Relaxed structures from a DFT study of Fe on Al's site at the Sb core of the 30° Shockley partial in AlSb (F-43m)

They can include metastable forms and reference structures, such as a clean host or a free molecule. Learned potentials proposed many of the starting structures, and made any amorphous part.

The defect in the dipole's cell (Al287FeSb288, charge -1, net moment 4 μB), relaxed in r2SCAN:
576
Lattice="23.3494 -21.4254 1.0394 22.1577 21.4254 -0.9375 0 0 17.4789" pbc="T T T"
Sb 13.611 10.248 -0.398
Al 16.152 11.13 -0.261
Al 31.294 11.146 -0.332
Sb 18.73 6.684 -0.211
Sb 26.31 6.669 -0.179
Al 21.259 7.563 -0.176
Al 28.825 7.557 -0.239
Sb 21.229 10.236 -0.19
Sb 28.791 10.228 -0.243
Al 23.754 11.122 -0.186
Sb 16.182 13.813 -0.234
Al 18.722 14.698 -0.156
Al 26.271 14.687 -0.181
Sb 23.87 3.106 -0.091
Al 18.797 4.011 -0.139
Al 26.384 3.997 -0.118
Sb 23.753 13.794 -0.147
Sb 18.792 17.375 -0.063
Sb 26.296 17.354 -0.099
Al 23.998 0.434 0.04
Al 16.571 0.456 0.04
Al 21.332 18.282 -0.037
Sb 14.121 -0.483 0.117
Al 14.13 -3.162 0.289
Al 29.269 -3.117 0.254
Sb 31.911 -7.562 0.424
Sb 34.464 -3.908 0.416
Al 11.682 -6.854 0.494
Al 34.443 -6.613 0.525
Sb 11.702 -4.227 0.501
Sb 9.134 -7.627 0.641
Al 6.637 -3.147 0.746
Al 37.025 -3.064 0.91
Sb 6.744 -0.495 0.977
Al 4.303 0.449 1.046
Sb 44.899 -0.463 1.168
Al 42.402 0.447 1.233
Sb 4.632 3.116 1.335
Sb 37.193 -0.404 1.367
Al 7.212 3.961 1.462
Sb 7.246 6.661 1.512
Al 37.58 4.08 1.616
Sb 37.621 6.743 1.654
Al 9.789 7.542 1.709
Sb 12.435 3.065 1.841
Sb 35.072 3.259 1.809
Al 32.587 7.622 1.803
Sb 32.568 10.282 1.828
Al 12.343 11.172 1.762
Sb 14.911 6.682 1.87
Sb 30.094 6.68 1.937
Sb 17.43 10.247 1.936
Sb 10.368 -0.603 1.97
Al 14.955 4.001 1.954
Al 30.159 4.004 2.004
Sb 22.527 6.672 2.017
Al 17.445 7.568 1.96
Al 25.048 7.559 2.007
Sb 25.015 10.231 1.995
Al 19.963 11.131 1.992
Al 27.533 11.121 1.95
Sb 19.979 13.807 2.031
Sb 27.526 13.79 1.985
Al 22.508 14.7 2.049
Sb 32.74 -0.452 2.119
Sb 20.075 3.115 2.069
Sb 27.653 3.108 2.069
Al 22.597 3.999 2.082
Sb 22.563 17.375 2.141
Al 25.089 18.287 2.116
Sb 25.301 -0.459 2.219
Al 12.783 0.418 2.224
Al 20.233 0.446 2.243
Al 27.812 0.435 2.181
Sb 17.727 -0.448 2.289
Sb 20.404 -18.298 2.397
Al 22.928 -17.395 2.363
Sb 22.996 -14.718 2.444
Al 22.99 -6.689 2.449
Sb 22.927 -4.015 2.374
Al 17.87 -3.12 2.4
Al 25.449 -3.13 2.381
Al 17.974 -13.805 2.506
Al 25.527 -13.831 2.459
Sb 25.549 -11.151 2.486
Sb 17.977 -11.134 2.531
Al 28.082 -10.264 2.535
Al 20.494 -10.249 2.484
Sb 20.47 -7.575 2.464
Sb 28.072 -7.584 2.502
Al 15.416 -6.699 2.545
Sb 15.369 -4.026 2.491
Sb 30.564 -4.011 2.481
Al 33.09 -3.076 2.532
Al 30.605 -6.689 2.583
Al 10.385 -3.214 2.591
Al 35.055 0.72 2.618
Sb 33.166 -11.183 2.693
Al 12.934 -10.282 2.671
Sb 12.918 -7.621 2.704
Sb 35.715 -7.555 2.741
Al 7.876 -6.731 2.838
Sb 7.881 -4.074 2.896
Al 38.265 -6.7 2.98
Fe 8.187 0.485 3.006
Sb 38.325 -4.02 3.07
Al 40.888 -3.143 3.169
Sb 3.091 -0.459 3.239
Al 0.601 0.453 3.299
Sb 41.15 -0.473 3.398
Al 38.654 0.4 3.503
Sb 8.531 3.055 3.639
Sb 38.804 3.102 3.75
Sb 11.088 6.63 3.922
Al 36.367 7.613 3.859
Al 11.064 3.926 3.954
Al 33.869 4.18 4.004
Sb 33.829 6.819 3.994
Al 13.614 7.563 4.031
Sb 13.616 10.258 3.973
Al 31.309 11.146 4.033
Al 28.833 7.57 4.127
Sb 28.798 10.241 4.124
Al 16.154 11.142 4.11
Sb 16.175 13.825 4.141
Sb 16.252 3.115 4.179
Sb 31.426 3.108 4.175
Al 18.786 4 4.235
Al 26.386 3.998 4.248
Sb 18.723 6.676 4.16
Sb 26.32 6.672 4.188
Al 21.254 7.561 4.195
Sb 21.232 10.237 4.179
Al 23.757 11.129 4.183
Sb 23.769 13.805 4.221
Al 18.716 14.703 4.219
Al 26.291 14.705 4.185
Al 31.52 0.411 4.329
Sb 23.875 3.108 4.275
Sb 18.774 17.378 4.319
Sb 26.348 17.382 4.268
Al 21.311 18.283 4.338
Sb 21.535 -0.454 4.415
Sb 29.019 -0.461 4.411
Al 16.392 0.449 4.439
Al 24.038 0.438 4.396
Sb 24.173 -18.293 4.542
Sb 13.865 -0.466 4.543
Al 19.149 -17.4 4.598
Al 26.719 -17.402 4.559
Sb 26.788 -14.72 4.646
Al 21.735 -13.825 4.636
Sb 24.258 -7.582 4.643
Sb 19.147 -4.018 4.58
Sb 26.729 -4.024 4.589
Al 21.657 -3.125 4.55
Al 29.255 -3.123 4.631
Sb 19.216 -14.72 4.673
Al 29.329 -13.832 4.716
Sb 21.752 -11.146 4.666
Sb 29.361 -11.145 4.733
Al 16.72 -10.252 4.727
Al 24.277 -10.259 4.666
Sb 16.695 -7.583 4.713
Al 19.207 -6.69 4.65
Al 26.788 -6.699 4.673
Al 14.085 -3.134 4.665
Sb 14.214 -11.157 4.823
Sb 31.916 -7.557 4.792
Sb 34.483 -3.906 4.781
Al 31.901 -10.253 4.852
Al 11.619 -6.677 4.866
Al 34.451 -6.612 4.891
Sb 11.573 -3.981 4.863
Sb 9.128 -7.613 5.004
Al 6.706 -3.104 5.126
Sb 6.973 -0.428 5.209
Al 35.115 0.719 5.232
Al 37.067 -3.098 5.259
Al 4.46 0.444 5.392
Sb 44.823 -0.46 5.561
Al 42.326 0.449 5.638
Sb 37.429 -0.471 5.715
Sb 4.652 3.126 5.692
Al 7.212 4.022 5.756
Sb 7.248 6.701 5.873
Al 37.607 4.082 5.954
Sb 37.63 6.744 6.022
Sb 35.117 3.236 6.132
Al 9.798 7.552 6.067
Al 12.345 11.178 6.132
Sb 12.401 3.055 6.221
Sb 14.9 6.666 6.244
Al 32.58 7.632 6.205
Sb 32.566 10.289 6.21
Al 14.942 3.98 6.335
Al 30.148 4.009 6.341
Sb 30.089 6.684 6.306
Al 17.438 7.559 6.331
Sb 17.428 10.239 6.303
Al 27.532 11.115 6.32
Sb 20.081 3.115 6.435
Sb 27.644 3.108 6.439
Al 22.602 3.999 6.45
Sb 22.529 6.672 6.385
Al 25.05 7.557 6.372
Sb 25.013 10.229 6.364
Al 19.962 11.125 6.361
Sb 19.983 13.802 6.396
Sb 27.517 13.784 6.359
Al 22.511 14.699 6.413
Sb 32.96 -0.391 6.472
Sb 22.569 17.375 6.5
Al 25.094 18.291 6.466
Sb 17.755 -0.455 6.586
Sb 25.27 -0.463 6.61
Al 20.254 0.445 6.574
Al 27.77 0.435 6.582
Al 22.914 -17.393 6.734
Sb 20.387 -18.296 6.771
Sb 22.99 -14.715 6.815
Al 25.521 -13.822 6.826
Sb 20.468 -7.575 6.84
Al 22.988 -6.691 6.823
Sb 15.374 -4.036 6.829
Sb 22.924 -4.018 6.75
Sb 30.589 -3.988 6.845
Al 17.873 -3.126 6.753
Al 25.444 -3.132 6.755
Al 12.65 0.43 6.788
Al 17.981 -13.802 6.872
Sb 17.979 -11.132 6.905
Sb 25.55 -11.142 6.855
Al 28.084 -10.255 6.906
Al 20.496 -10.248 6.857
Sb 28.082 -7.573 6.872
Al 15.423 -6.708 6.899
Al 33.121 -3.041 6.889
Al 12.934 -10.285 7.004
Sb 12.92 -7.624 6.992
Al 30.618 -6.672 6.95
Sb 33.169 -11.175 7.062
Sb 35.712 -7.55 7.115
Al 7.868 -6.752 7.211
Al 10.37 -3.268 7.175
Sb 7.858 -4.093 7.294
Al 38.259 -6.693 7.363
Sb 38.306 -4.012 7.469
Sb 3.113 -0.45 7.537
Al 7.963 0.477 7.54
Al 40.867 -3.132 7.553
Al 0.622 0.459 7.623
Sb 10.349 -0.651 7.797
Sb 41.057 -0.455 7.821
Al 38.552 0.476 7.963
Sb 8.457 3.105 7.971
Sb 38.787 3.15 8.135
Al 36.364 7.618 8.224
Al 11.048 3.919 8.329
Al 33.868 4.057 8.347
Sb 11.064 6.623 8.293
Sb 13.611 10.25 8.342
Sb 33.854 6.728 8.351
Al 13.602 7.554 8.401
Al 31.294 11.144 8.404
Sb 16.277 3.114 8.546
Sb 31.391 3.135 8.533
Sb 18.731 6.684 8.529
Al 28.825 7.556 8.5
Sb 21.231 10.238 8.549
Sb 28.791 10.227 8.495
Al 16.153 11.131 8.478
Sb 16.183 13.814 8.506
Al 31.606 0.472 8.615
Sb 23.871 3.105 8.648
Al 18.799 4.011 8.601
Al 26.384 3.997 8.621
Sb 26.31 6.669 8.56
Al 21.26 7.564 8.564
Al 23.756 11.125 8.553
Sb 23.757 13.8 8.592
Al 18.723 14.699 8.583
Al 26.276 14.693 8.557
Sb 26.3 17.367 8.64
Sb 29.098 -0.451 8.745
Sb 18.791 17.375 8.676
Al 21.33 18.283 8.702
Sb 21.488 -0.453 8.795
Al 23.999 0.433 8.778
Al 16.565 0.455 8.78
Sb 24.178 -18.289 8.903
Al 26.72 -17.391 8.91
Al 21.644 -3.125 8.921
Sb 14.108 -0.487 8.859
Al 19.148 -17.394 8.977
Sb 19.215 -14.715 9.046
Sb 26.787 -14.712 9.009
Al 21.735 -13.823 9.009
Sb 21.756 -11.145 9.037
Al 24.281 -10.257 9.038
Sb 24.266 -7.58 9.013
Al 19.194 -6.688 9.021
Al 26.794 -6.692 9.041
Sb 19.131 -4.014 8.951
Sb 26.741 -4.016 8.956
Al 14.137 -3.168 9.029
Al 29.269 -3.118 8.993
Al 29.328 -13.828 9.087
Sb 29.36 -11.143 9.106
Al 16.709 -10.254 9.097
Sb 16.68 -7.582 9.086
Sb 14.191 -11.137 9.19
Al 31.9 -10.254 9.222
Sb 31.911 -7.558 9.164
Al 11.684 -6.862 9.23
Sb 11.706 -4.233 9.23
Sb 34.464 -3.907 9.156
Al 34.444 -6.611 9.265
Sb 9.134 -7.627 9.372
Al 6.646 -3.145 9.502
Al 37.025 -3.063 9.65
Sb 6.695 -0.455 9.682
Al 4.245 0.481 9.79
Sb 44.893 -0.461 9.91
Al 42.397 0.448 9.974
Sb 37.193 -0.403 10.106
Sb 4.61 3.14 10.068
Al 7.182 4.005 10.149
Sb 7.238 6.688 10.247
Al 37.58 4.081 10.355
Sb 37.621 6.743 10.393
Al 9.79 7.545 10.446
Sb 35.072 3.26 10.548
Al 32.587 7.619 10.54
Al 12.343 11.172 10.502
Sb 12.438 3.073 10.569
Sb 14.91 6.682 10.609
Sb 32.569 10.278 10.564
Sb 10.429 -0.668 10.726
Al 14.965 4.002 10.694
Al 30.159 4.003 10.742
Sb 30.095 6.678 10.676
Al 17.446 7.568 10.7
Al 25.048 7.557 10.746
Sb 17.429 10.246 10.676
Sb 25.014 10.23 10.734
Al 19.963 11.13 10.732
Al 27.532 11.116 10.689
Sb 27.522 13.786 10.724
Sb 20.077 3.114 10.808
Sb 27.653 3.107 10.808
Al 22.598 3.999 10.821
Sb 22.527 6.672 10.757
Sb 19.979 13.807 10.771
Al 22.507 14.699 10.788
Sb 32.74 -0.451 10.859
Al 27.812 0.435 10.92
Sb 22.56 17.375 10.881
Al 25.086 18.282 10.855
Sb 17.73 -0.45 11.023
Sb 25.302 -0.46 10.958
Al 12.816 0.443 10.982
Al 20.236 0.445 10.979
Sb 20.402 -18.297 11.137
Al 22.924 -17.392 11.102
Sb 22.928 -4.016 11.113
Al 17.875 -3.123 11.138
Al 25.449 -3.13 11.12
Sb 22.993 -14.715 11.185
Al 17.975 -13.805 11.245
Al 25.523 -13.827 11.199
Sb 25.547 -11.148 11.227
Al 20.495 -10.249 11.224
Sb 20.47 -7.576 11.203
Sb 28.072 -7.581 11.245
Al 22.991 -6.69 11.189
Sb 15.375 -4.032 11.228
Sb 30.564 -4.01 11.221
Sb 17.977 -11.135 11.27
Al 28.079 -10.26 11.279
Al 15.42 -6.706 11.282
Al 30.605 -6.688 11.324
Al 10.398 -3.282 11.347
Al 33.09 -3.075 11.272
Sb 33.165 -11.18 11.433
Al 12.937 -10.288 11.408
Sb 12.921 -7.627 11.438
Al 35.055 0.72 11.357
Sb 35.715 -7.555 11.481
Al 7.876 -6.754 11.575
Sb 7.885 -4.093 11.636
Al 38.265 -6.7 11.72
Sb 38.323 -4.021 11.81
Al 8.156 0.451 11.752
Al 40.886 -3.143 11.909
Sb 3.076 -0.462 11.983
Al 0.586 0.455 12.044
Sb 41.147 -0.473 12.14
Al 38.652 0.401 12.243
Sb 8.501 3.078 12.322
Sb 38.803 3.103 12.49
Al 36.367 7.612 12.599
Al 11.079 3.905 12.692
Al 33.869 4.181 12.744
Sb 11.074 6.613 12.661
Sb 33.828 6.82 12.733
Sb 13.611 10.248 12.713
Al 13.607 7.551 12.771
Al 16.15 11.136 12.85
Al 31.311 11.137 12.77
Sb 16.255 3.113 12.919
Sb 31.426 3.108 12.915
Sb 18.724 6.676 12.9
Sb 26.319 6.671 12.927
Al 21.254 7.56 12.935
Al 28.833 7.568 12.866
Sb 21.231 10.236 12.918
Sb 28.798 10.238 12.863
Al 23.757 11.126 12.923
Sb 16.172 13.82 12.88
Al 26.29 14.697 12.927
Sb 23.875 3.108 13.014
Al 18.789 4 12.975
Al 26.386 3.998 12.987
Sb 23.767 13.803 12.96
Al 18.713 14.7 12.959
Sb 26.342 17.374 13.008
Al 24.039 0.437 13.134
Al 31.519 0.412 13.068
Sb 18.771 17.376 13.058
Al 21.308 18.281 13.079
Sb 21.537 -0.454 13.153
Sb 29.019 -0.46 13.151
Al 16.408 0.447 13.177
Sb 24.167 -18.291 13.283
Al 19.148 -17.4 13.339
Al 26.708 -17.393 13.304
Sb 19.148 -4.019 13.32
Sb 26.729 -4.024 13.33
Al 21.658 -3.126 13.289
Sb 13.884 -0.471 13.286
Sb 19.215 -14.719 13.414
Sb 26.783 -14.714 13.388
Al 21.734 -13.824 13.378
Sb 21.751 -11.146 13.407
Al 24.276 -10.259 13.409
Sb 24.258 -7.582 13.385
Al 19.208 -6.691 13.39
Al 26.787 -6.698 13.415
Al 14.096 -3.141 13.403
Al 29.254 -3.123 13.371
Al 29.325 -13.832 13.464
Sb 29.36 -11.146 13.476
Al 16.72 -10.254 13.467
Sb 16.696 -7.585 13.454
Sb 31.916 -7.558 13.533
Sb 34.482 -3.906 13.521
Sb 14.214 -11.158 13.563
Al 31.9 -10.255 13.594
Al 11.628 -6.698 13.606
Al 34.45 -6.613 13.631
Sb 11.591 -4.006 13.615
Sb 9.133 -7.624 13.741
Al 6.712 -3.157 13.872
Al 37.066 -3.098 13.999
Sb 6.972 -0.478 13.988
Al 35.114 0.719 13.973
Al 4.446 0.444 14.124
Sb 44.817 -0.462 14.305
Al 42.322 0.449 14.38
Sb 4.644 3.119 14.43
Sb 37.428 -0.471 14.455
Al 7.206 3.985 14.517
Sb 7.251 6.673 14.607
Al 37.606 4.083 14.695
Sb 37.629 6.745 14.763
Al 9.796 7.54 14.813
Sb 35.116 3.236 14.872
Al 32.58 7.632 14.946
Al 12.342 11.173 14.872
Sb 12.4 3.046 14.964
Sb 14.898 6.663 14.984
Sb 30.088 6.684 15.046
Sb 17.426 10.237 15.042
Sb 32.565 10.289 14.952
Al 14.941 3.978 15.073
Al 30.148 4.009 15.081
Sb 22.529 6.671 15.124
Al 17.436 7.557 15.07
Al 25.05 7.555 15.112
Sb 25.013 10.227 15.103
Al 19.961 11.124 15.1
Al 27.531 11.111 15.06
Sb 19.981 13.8 15.136
Sb 27.518 13.778 15.1
Sb 32.959 -0.392 15.211
Sb 20.082 3.115 15.175
Sb 27.644 3.108 15.179
Al 22.602 3.999 15.189
Al 22.51 14.697 15.153
Sb 22.567 17.372 15.238
Al 25.093 18.285 15.211
Sb 17.763 -0.455 15.327
Al 20.26 0.445 15.312
Al 27.769 0.435 15.322
Sb 25.269 -0.462 15.35
Sb 20.387 -18.296 15.512
Al 22.915 -17.393 15.48
Sb 22.923 -4.017 15.491
Al 17.875 -3.126 15.493
Al 25.443 -3.131 15.495
Al 12.661 0.419 15.523
Sb 22.99 -14.715 15.557
Al 17.98 -13.802 15.613
Al 25.52 -13.823 15.574
Sb 17.978 -11.131 15.646
Sb 25.549 -11.144 15.597
Al 20.495 -10.248 15.597
Sb 20.467 -7.575 15.581
Sb 28.082 -7.576 15.613
Al 15.424 -6.708 15.639
Al 22.987 -6.691 15.563
Sb 15.376 -4.037 15.573
Sb 30.589 -3.989 15.585
Al 33.121 -3.041 15.629
Al 12.935 -10.287 15.747
Al 28.085 -10.258 15.651
Sb 12.922 -7.628 15.74
Al 30.617 -6.673 15.691
Sb 33.167 -11.185 15.801
Sb 35.711 -7.554 15.854
Al 10.377 -3.274 15.914
Al 7.873 -6.77 15.951
Sb 7.87 -4.118 16.038
Al 38.258 -6.696 16.102
Sb 38.305 -4.014 16.208
Al 40.866 -3.133 16.293
Sb 3.124 -0.459 16.279
Al 7.999 0.444 16.321
Al 0.631 0.454 16.359
Sb 10.388 -0.669 16.518
Sb 41.055 -0.456 16.562
Al 38.551 0.475 16.703
Sb 8.462 3.083 16.725
Sb 38.787 3.15 16.875
Sb 11.064 6.614 17.036
Al 36.363 7.619 16.966
Al 11.051 3.908 17.08
Al 33.868 4.059 17.087
Sb 33.853 6.73 17.092
Al 13.6 7.551 17.142
Sb 16.275 3.115 17.287
Sb 31.391 3.135 17.273
Al 31.605 0.472 17.355
Sb 21.487 -0.452 17.537
Sb 29.097 -0.451 17.485
Sb 24.184 -18.294 17.644
Al 19.148 -17.394 17.717
Al 26.73 -17.405 17.67
Sb 19.129 -4.013 17.694
Sb 26.74 -4.016 17.696
Al 21.643 -3.124 17.661
Sb 19.214 -14.715 17.786
Sb 26.792 -14.723 17.75
Al 29.337 -13.851 17.833
Al 21.735 -13.823 17.75
Sb 29.363 -11.16 17.844
Sb 21.755 -11.145 17.777
Al 16.707 -10.252 17.838
Al 24.28 -10.256 17.779
Sb 16.678 -7.579 17.828
Sb 24.265 -7.579 17.753
Al 19.193 -6.687 17.762
Al 26.794 -6.692 17.781
Sb 14.19 -11.136 17.934
Al 31.899 -10.259 17.961
